{"compound": "tetragonal (P42/nmc) Hf0.5Zr0.5O2 with Ba on 6.25% of the cation sites and compensating vacancies on 3.12% of the O sites", "system": "clamped to the polar phase's (111) plane at 0% biaxial strain, in its own lowest orientation, one quasi-random Hf15Zr15Ba2O62 cell", "method": "r2SCAN+rVV10", "remark": "the tetragonal cell is distorted, and is tetragonal only on average", "average AIM (Bader) charge of Ba [e]": 1.55, "average AIM (Bader) charge of Hf [e]": 2.73, "average AIM (Bader) charge of Zr [e]": 2.69, "average AIM (Bader) charge of O [e]": -1.36}